Simulation summary

* O vacancy with added Cl near the amorphous SiO₂/amorphous InGaZnO₄ interface, 3.3 Å into the amorphous InGaZnO4 from interface 1: HISS (remark: one site in one model; shallow levels aren't counted; includes a wider rearrangement of the stack) stable charge across the gap of amorphous InGaZnO4 1 e